Calculated properties

| Formula | Space group | Case | Functional | Result |
|---|---|---|---|---|
| GaMgNO | Pca2₁ | V_Ga (q = 0) center, Ga-rich growth conditions | r2SCAN | formation energy 7.30 eV |
| Cr₂₃O₇₂Ru | Pm | - | HSE06 | computed fundamental gap including spin–orbit effects 2.12 eV |
| AlAs₂Ca₃LiS₂ | P2₁/c | - | HSE06 | computed lowest direct bandgap 2.07 eV |
| CuMgTe₃Zn | P1̄ | (001) slab | r²SCAN+rVV10 | work function φ 6.45 eV |
| BaIn₂O₄ | P2₁/c | (101) slab | r2SCAN | surface energy per unit area 1.04 J m⁻² |
| CaMgS₂ | P3m1 | - | HSE06 | computed E_gap 3.80 eV |
| As₄GaIn₄Sb | I4̄ | - | HSE06 | average volume per atom 28.4 Å³ per atom |
| Na₅Se₈TaW | P4̄ | - | r²SCAN+rVV10 | ΔH_f -0.96 eV/atom |